Calculated properties

Q: What does MACE-MPA-0+D3(BJ) (machine-learned potential) give for stannite-type Cu2CdGeTe4 (P = 1.5 GPa)?
A: The lowest optical phonon at the zone centre (negative if imaginary) is 34.54 cm⁻¹.

Q: What does r2SCAN give for rhombohedral RuPt2Al4 [R-3m] (uniaxial [0001] strain of +1%)?
A: The volume is 15.1 Å³ per atom.

Task: estimate the r2SCAN result for CsMg2GaSe4 [I-42m].
Answer: volume 28.7 Å³ per atom

Q: What does PBEsol+D3(BJ) give for trigonal Ba3S2Te [P-3m1]?
A: The volume is 33.8 Å³ per atom.

Q: What does PET-MAD-S 1.6 (machine-learned potential) give for orthorhombic PbMg3Se2Te2 [Amm2]?
A: The lowest optical phonon at the zone centre (negative if imaginary) is 27.94 cm⁻¹.

Task: estimate the SG4 result for tetragonal SrHfSb [I4/mmm].
Answer: lowest optical phonon at the zone centre (negative if imaginary) 80.56 cm⁻¹

Task: estimate the AM05 result for rhombohedral Ba4N2HI [R-3m].
Answer: shear modulus (Hill average) 19.03 GPa, Young's modulus (Hill average) 48.51 GPa, elastic constant C11 66.57 GPa, elastic constant C12 25.43 GPa and elastic constant C13 19.52 GPa

Task: estimate the HSE06 result for rhombohedral BaCu3 [R-3m].
Answer: volume 22.3 Å³ per atom